| compound | space group | theory | formation energy from the elements [eV/atom] |
|---|---|---|---|
| ZnPt₂Mn | R3̄m | MACE-MPA-0 (machine-learned potential) | -0.48 |
| Ag₇Mn | I4/mmm | PBEsol | 0.11 |
| VSc₂PO₈ | Amm2 | PBEsol | -2.89 |
| Mg5RhZn | P4/mmm | PET-OMAD-S (machine-learned potential) | -0.15 |
| RuV₂ | I4/mmm | HSE06 | -0.47 |
| BiZnIn | Cm | PET-OMAD-S (machine-learned potential) | 0.10 |
| SnAg | P4mm | PBEsol | 0.02 |
| Al₃PtNi₂ | Cmmm | HSE06 | -0.85 |